Calculated properties

Q: What does LDA give for Al3GaSe6 [Cm] (+1.5% biaxial strain in the (001) plane)?
A: The computed band gap is 1.91 eV.

Task: estimate the GGA-PBEsol result for BeCu2ZrS4 [I-42m].
Answer: formation energy -0.86 eV per atom